Calculations on Pd2InAl (Fm-3m) with r²SCAN yield a bulk modulus of 152 GPa.

Calculations on GdSbI6 (R3) with r2SCAN+rVV10 (remark: the magnetic order is undecided) yield a largest atomic moment of 7.01 μB, a magnetisation of 0.24 T and a lead of parallel spins over the best other order of 0.0 meV per magnetic atom.

Calculations on Li2AuGa (F-43m) with r²SCAN yield a density of 7.93 g/cm³, an energy above competing phases of -27 meV/atom, a cohesive energy of 2.88 eV/atom and a states at Fermi level of 0.28 per eV per atom.

Calculations on the TiNb4Mo3(110) surface (Im-3m) (slab: large) with r²SCAN yield an adsorption energy of F by r2SCAN of -2.43 eV.

With the study of adsorption in HSE06 (starting from r2SCAN's structures), we obtain for the (11-22) surface of Zr5Sn3O (P63/mcm) an adsorption energy of H by HSE06 of -1.25 eV.

With r2SCAN+U ΔSCF, scaled to measurement, we obtain for SrGaAlS4 (Fddd) an estimated energy of Ce³⁺'s lowest 4f-5d absorption of 3.06 eV.

With r²SCAN, we obtain for CsPt (P6_3/mmc) a formation energy of -0.09 eV/atom.

Calculations on the Ti4VGa3(112) surface (I4/mmm) with r²SCAN yield a surface energy of 2.09 J/m2.